Calculations on In5NAsPSb2 in Pm with PBEsol (remark: doubtful: the cell and its end members may not have kept one structure) yield a mixing energy relative to In5NP2Sb2 and In5NAs2Sb2 in the R3m structure of 0.548 meV per atom.